* Sc4HfZrO10 (Amm2), -1% biaxial strain in the (001) plane: MACE-MPA-0+D3(BJ) (machine-learned potential) volume 13.5 Å³/atom
* Hg2PbSnS4 (Cmmm, orthorhombic): r2SCAN+SOC (remark: doubtful: it includes the strain energy of another functional's geometry) energy of formation -0.29 eV/atom
* W5Mo2 (Fmmm, orthorhombic), [010] axis strained uniaxially by +3.6%: MACE-MPA-0 (machine-learned potential) volume 16.1 Å³/atom
* TiRu2In (P4/mmm, tetragonal): PET-MAD-S 1.6 (machine-learned potential) shear modulus (Hill average) 84.24 GPa, Young's modulus (Hill average) 217.3 GPa, elastic constant C11 343.4 GPa, elastic constant C12 89.71 GPa, elastic constant C13 100.9 GPa, elastic constant C33 284.2 GPa
* Si7C (Amm2, orthorhombic), -1.2% equibiaxial strain in (001): LDA density of states within about 0.2 eV of the Fermi level 0.092 states/eV per atom
* NbVMoO8 (Cm): PBEsol mean electron mass 1.04 m_e
* ordered MoS0.5SeTe0.5 (P3m1, trigonal), -0.75% equibiaxial strain in (0001): GW (G₀W₀@PBE) (remark: doubtful) calculated band gap 0.74 eV
* ordered Al0.5In0.5GaO3 (P-3m1, trigonal), -0.75% equibiaxial strain in (10-10): PBE volume 10.9 Å³/atom
* GeBi3SbTe7 (P3m1), -4.5% biaxial strain in the (0001) plane: rev-vdW-DF2 strain normal to the (0001) plane 5.200 %
* ordered Ge0.125Sn0.875 (P-43m, cubic): PBEsol density of states within about 0.2 eV of the Fermi level 0.077 states/eV per atom
* ordered Mg3P0.5As1.5 (R-3m, rhombohedral): SevenNet-0 (machine-learned potential) (remark: without LO-TO splitting) top optical phonon 317 cm-1
* In2SeS, sheet, -1.5% biaxial strain in its plane: HSE06@PBE calculated smallest direct gap 2.955 eV